{"compound": "excess oxygen atom in a-Ta4N5", "system": "in one cell, at the highest saddle of the easiest endless path, with nearby atoms Ta 1.99, Ta 2.04, Ta 2.18, Ta 2.34 Å away, without zero-point energy", "method": "r²SCAN", "remark": "not checked against measurements; a lower path may have been missed; for H in metallic glasses such barriers are mostly above the measured ones; a learned potential made the glass", "activation energy for permeation per atom relative to triplet O2 gas [eV]": -0.67}
{"compound": "an extra C atom in amorphous Ta4N5", "system": "in one cell, at the highest saddle of the easiest endless path, with nearby atoms N 1.50, Ta 2.02, Ta 2.06, Ta 2.37 Å away, without zero-point energy", "method": "r²SCAN", "remark": "not checked against measurements; for H in metallic glasses such barriers are mostly above the measured ones; a learned potential made the glass", "activation energy of permeation (per atom, from diamond) [eV]": 3.57, "diffusion activation energy [eV]": 3.40}
{"compound": "excess carbon atom in a-W2N", "system": "zero-point energy omitted, average of the model structures", "method": "RPBE on rescaled r²SCAN geometries", "remark": "not checked against measurements; for H in metallic glasses such barriers are mostly above the measured ones; a learned potential made the glass", "activation energy of permeation (per atom, from diamond) [eV]": 1.91}
{"compound": "excess fluorine atom in a-Ta2N", "system": "in one cell, at the highest saddle of the easiest endless path, with nearby atoms Ta 2.03, Ta 2.08, Ta 2.27, N 2.31 Å away, without zero-point energy", "method": "r²SCAN", "remark": "not checked against measurements; a cell of the glass isn't fully settled; for H in metallic glasses such barriers are mostly above the measured ones; a learned potential made the glass", "per-atom activation energy of the permeation coefficient with F2 gas as the reference state [eV]": -1.13}
{"compound": "excess nitrogen atom in a-Ru50Ta50", "system": "zero-point energy omitted, average of the model structures", "method": "RPBE on rescaled r²SCAN geometries", "remark": "not checked against measurements; for H in metallic glasses such barriers are mostly above the measured ones; a learned potential made the glass", "per-atom activation energy of the permeation coefficient with N2 gas as the reference state [eV]": 0.23, "diffusion activation energy [eV]": 1.64}
{"compound": "excess hydrogen atom in a-TaN", "system": "in one cell, at the highest saddle of the easiest endless path, with nearby atoms Ta 1.73, Ta 1.80, N 1.88 Å away, without zero-point energy", "method": "r²SCAN", "remark": "not checked against measurements; for H in metallic glasses such barriers are mostly above the measured ones; a learned potential made the glass", "per-atom activation energy of the permeation coefficient with H2 gas as the reference state [eV]": 0.83, "diffusion activation energy [eV]": 1.14}
{"compound": "excess fluorine atom in a-Ti42Si8N50", "system": "in one cell, at the highest saddle of the easiest endless path, with nearby atoms Si 1.71, Ti 2.23, Ti 2.40, Ti 2.42 Å away, without zero-point energy", "method": "PBEsol on rescaled r²SCAN geometries", "remark": "not checked against measurements; for H in metallic glasses such barriers are mostly above the measured ones; a learned potential made the glass", "per-atom activation energy of the permeation coefficient with F2 gas as the reference state [eV]": -2.24}
{"compound": "an extra O atom in amorphous TiSi", "system": "in one cell, at the highest saddle of the easiest endless path, with nearby atoms Si 1.69, Ti 2.00, Ti 2.06 Å away, without zero-point energy", "method": "PBEsol on rescaled r²SCAN geometries", "remark": "not checked against measurements; for H in metallic glasses such barriers are mostly above the measured ones; a learned potential made the glass", "activation energy for permeation per atom relative to triplet O2 gas [eV]": -2.01}
{"compound": "excess nitrogen atom in a-TaN", "system": "without zero-point correction, top of the lowest-barrier long-range migration path in one cell, tantalum neighbors at 1.93, 1.97 and 1.98 Å", "method": "r²SCAN", "remark": "not checked against measurements; exchange with the host's own atoms wasn't searched, and may be easier; for H in metallic glasses such barriers are mostly above the measured ones; a learned potential made the glass", "per-atom activation energy of the permeation coefficient with N2 gas as the reference state [eV]": 1.22, "diffusion activation energy [eV]": 3.28}
{"compound": "excess nitrogen atom in a-Ta4N5", "system": "without zero-point correction, top of the lowest-barrier long-range migration path in one cell, tantalum neighbors at 1.87, 1.93 and 2.06 Å", "method": "PBEsol on rescaled r²SCAN geometries", "remark": "not checked against measurements; an unconverged hop may be higher; exchange with the host's own atoms wasn't searched, and may be easier; for H in metallic glasses such barriers are mostly above the measured ones; a learned potential made the glass", "per-atom activation energy of the permeation coefficient with N2 gas as the reference state [eV]": 1.77}
{"compound": "an extra Cl atom in amorphous Ti35Si22N43", "system": "mean over cells, without zero-point energy", "method": "PBEsol on rescaled r²SCAN geometries", "remark": "not checked against measurements; the chain of hops may not join up in DFT; for H in metallic glasses such barriers are mostly above the measured ones; a learned potential made the glass", "per-atom activation energy of the permeation coefficient with Cl2 gas as the reference state [eV]": 1.88}
{"compound": "excess nitrogen atom in a-Ti37Al27C36", "system": "in one cell, at the highest saddle of the easiest endless path, with nearby atoms Al 1.81, Al 1.85, Al 1.93, Ti 2.41 Å away, without zero-point energy", "method": "RPBE on rescaled r²SCAN geometries", "remark": "not checked against measurements; for H in metallic glasses such barriers are mostly above the measured ones; a learned potential made the glass", "per-atom activation energy of the permeation coefficient with N2 gas as the reference state [eV]": 0.00, "diffusion activation energy [eV]": 1.11}
{"compound": "excess chlorine atom in a-TaN", "system": "zero-point energy omitted, average of the model structures", "method": "r²SCAN", "remark": "not checked against measurements; an unconverged hop may be higher; the glass itself settled at a saddle, which makes this unsure; leaves out a cell with no converged saddle; for H in metallic glasses such barriers are mostly above the measured ones; a learned potential made the glass", "per-atom activation energy of the permeation coefficient with Cl2 gas as the reference state [eV]": 3.97}
{"compound": "excess oxygen atom in a-TaC", "system": "in one cell, at the highest saddle of the easiest endless path, with nearby atoms Ta 1.89, Ta 2.03, C 2.30 Å away, without zero-point energy", "method": "r²SCAN", "remark": "not checked against measurements; for H in metallic glasses such barriers are mostly above the measured ones; a learned potential made the glass", "activation energy for permeation per atom relative to triplet O2 gas [eV]": -0.61}
{"compound": "excess oxygen atom in a-WSi2", "system": "in one cell, at the highest saddle of the easiest endless path, with nearby atoms Si 1.71, Si 1.77, Si 1.96, W 2.58 Å away, without zero-point energy", "method": "PBEsol on rescaled r²SCAN geometries", "remark": "not checked against measurements; for H in metallic glasses such barriers are mostly above the measured ones; a learned potential made the glass", "activation energy for permeation per atom relative to triplet O2 gas [eV]": -0.66}
{"compound": "excess hydrogen atom in a-Ti37Al27C36", "system": "in one cell, at the highest saddle of the easiest endless path, with nearby atoms Al 1.78, Ti 1.89, Ti 2.19 Å away, without zero-point energy", "method": "PBEsol on rescaled r²SCAN geometries", "remark": "not checked against measurements; for H in metallic glasses such barriers are mostly above the measured ones; a learned potential made the glass", "per-atom activation energy of the permeation coefficient with H2 gas as the reference state [eV]": 0.43, "diffusion activation energy [eV]": 0.79}
{"compound": "excess hydrogen atom in a-Ta4N5", "system": "in one cell, at the highest saddle of the easiest endless path, with nearby atoms N 1.25, N 1.36, Ta 2.06, Ta 2.40, Ta 2.59 Å away, without zero-point energy", "method": "PBEsol on rescaled r²SCAN geometries", "remark": "not checked against measurements; for H in metallic glasses such barriers are mostly above the measured ones; a learned potential made the glass", "per-atom activation energy of the permeation coefficient with H2 gas as the reference state [eV]": 1.31, "diffusion activation energy [eV]": 1.70}
{"compound": "excess boron atom in a-MoN", "system": "in one cell, at the highest saddle of the easiest endless path, with nearby atoms N 2.09, Mo 2.10, Mo 2.16, Mo 2.19, Mo 2.19, Mo 2.22 Å away, without zero-point energy", "method": "RPBE on rescaled r²SCAN geometries", "remark": "not checked against measurements; for H in metallic glasses such barriers are mostly above the measured ones; a learned potential made the glass", "activation energy of permeation (per atom, from α-rhombohedral B) [eV]": 1.41, "diffusion activation energy [eV]": 1.33}
{"compound": "an extra C atom in amorphous TiSi", "system": "in one cell, at the highest saddle of the easiest endless path, with nearby atoms Si 1.80, Ti 1.99, Ti 2.12, Ti 2.15 Å away, without zero-point energy", "method": "PBEsol on rescaled r²SCAN geometries", "remark": "not checked against measurements; for H in metallic glasses such barriers are mostly above the measured ones; a learned potential made the glass", "activation energy of permeation (per atom, from diamond) [eV]": 1.49, "diffusion activation energy [eV]": 2.10}
{"compound": "excess oxygen atom in a-Ti35Si22N43", "system": "in one cell, at the highest saddle of the easiest endless path, with nearby atoms Si 1.70, Ti 1.98, Ti 2.09 Å away, without zero-point energy", "method": "r²SCAN", "remark": "not checked against measurements; for H in metallic glasses such barriers are mostly above the measured ones; a learned potential made the glass", "activation energy for permeation per atom relative to triplet O2 gas [eV]": -2.60}
{"compound": "an extra H atom in amorphous Ti35Si22N43", "system": "in one cell, at the highest saddle of the easiest endless path, with nearby atoms Si 1.63, Si 1.82, N 2.33 Å away, without zero-point energy", "method": "r²SCAN", "remark": "not checked against measurements; for H in metallic glasses such barriers are mostly above the measured ones; a learned potential made the glass", "per-atom activation energy of the permeation coefficient with H2 gas as the reference state [eV]": 1.21, "diffusion activation energy [eV]": 1.52}
{"compound": "excess chlorine atom in a-Ta4N5", "system": "zero-point energy omitted, average of the model structures", "method": "PBEsol on rescaled r²SCAN geometries", "remark": "not checked against measurements; an unconverged hop may be higher; leaves out a cell with no converged saddle; for H in metallic glasses such barriers are mostly above the measured ones; a learned potential made the glass", "per-atom activation energy of the permeation coefficient with Cl2 gas as the reference state [eV]": 2.56}
{"compound": "excess fluorine atom in a-TaN", "system": "in one cell, at the highest saddle of the easiest endless path, with nearby atoms Ta 2.07, N 2.21, N 2.22, N 2.22, Ta 2.22 Å away, without zero-point energy", "method": "r²SCAN", "remark": "not checked against measurements; an unconverged hop may be higher; for H in metallic glasses such barriers are mostly above the measured ones; a learned potential made the glass", "per-atom activation energy of the permeation coefficient with F2 gas as the reference state [eV]": -1.18, "diffusion activation energy [eV]": 2.94}
{"compound": "excess oxygen atom in a-Ta50C25N25", "system": "without zero-point correction, top of the lowest-barrier long-range migration path in one cell, tantalum neighbors at 1.92, 2.01 and 2.09 Å", "method": "PBEsol on rescaled r²SCAN geometries", "remark": "not checked against measurements; a saddle's energy may be too low, if the glass itself settled; for H in metallic glasses such barriers are mostly above the measured ones; a learned potential made the glass", "activation energy for permeation per atom relative to triplet O2 gas [eV]": -1.42, "diffusion activation energy [eV]": 2.61}
{"compound": "excess oxygen atom in a-Ta75Si25", "system": "in one cell, at the highest saddle of the easiest endless path, with nearby atoms Ta 1.99, Ta 2.03, Ta 2.04, Ta 2.07 Å away, without zero-point energy", "method": "r²SCAN", "remark": "not checked against measurements; for H in metallic glasses such barriers are mostly above the measured ones; a learned potential made the glass", "activation energy for permeation per atom relative to triplet O2 gas [eV]": -1.83, "diffusion activation energy [eV]": 2.17}
{"compound": "excess hydrogen atom in a-Ir45Ta55", "system": "zero-point energy omitted, average of the model structures", "method": "PBEsol on rescaled r²SCAN geometries", "remark": "the same calculation in r2SCAN missed its lab check on diffusion barriers; for H in metallic glasses such barriers are mostly above the measured ones; a learned potential made the glass", "per-atom activation energy of the permeation coefficient with H2 gas as the reference state [eV]": 0.38, "diffusion activation energy [eV]": 0.94}
{"compound": "excess fluorine atom in a-Ta36Si14N50", "system": "in one cell, at the highest saddle of the easiest endless path, with nearby atoms Ta 2.05, Si 2.09, Ta 2.09, N 2.27, N 2.31, Ta 2.55 Å away, without zero-point energy", "method": "r²SCAN", "remark": "not checked against measurements; for H in metallic glasses such barriers are mostly above the measured ones; a learned potential made the glass", "per-atom activation energy of the permeation coefficient with F2 gas as the reference state [eV]": -1.24, "diffusion activation energy [eV]": 2.93}
{"compound": "excess hydrogen atom in a-TiSi", "system": "in one cell, at the highest saddle of the easiest endless path, with nearby atoms Si 1.72, Ti 1.78, Ti 1.80 Å away, without zero-point energy", "method": "PBEsol on rescaled r²SCAN geometries", "remark": "not checked against measurements; for H in metallic glasses such barriers are mostly above the measured ones; a learned potential made the glass", "per-atom activation energy of the permeation coefficient with H2 gas as the reference state [eV]": 0.51, "diffusion activation energy [eV]": 1.19}
{"compound": "excess fluorine atom in a-Mo2C", "system": "zero-point energy omitted, average of the model structures", "method": "RPBE on rescaled r²SCAN geometries", "remark": "not checked against measurements; an unconverged hop may be higher; for H in metallic glasses such barriers are mostly above the measured ones; a learned potential made the glass", "per-atom activation energy of the permeation coefficient with F2 gas as the reference state [eV]": 0.85}
{"compound": "excess oxygen atom in a-Ru70Ta30", "system": "in one cell, at the highest saddle of the easiest endless path, with nearby atoms Ru 1.99, Ru 2.03, Ru 2.04, Ta 2.16, Ta 2.65 Å away, without zero-point energy", "method": "RPBE on rescaled r²SCAN geometries", "remark": "not checked against measurements; for H in metallic glasses such barriers are mostly above the measured ones; a learned potential made the glass", "activation energy for permeation per atom relative to triplet O2 gas [eV]": -0.16}
{"compound": "excess hydrogen atom in a-WSi2", "system": "in one cell, at the highest saddle of the easiest endless path, with nearby atoms Si 1.74, W 1.81, W 2.24 Å away, without zero-point energy", "method": "r²SCAN", "remark": "not checked against measurements; for H in metallic glasses such barriers are mostly above the measured ones; a learned potential made the glass", "per-atom activation energy of the permeation coefficient with H2 gas as the reference state [eV]": 1.14, "diffusion activation energy [eV]": 1.11}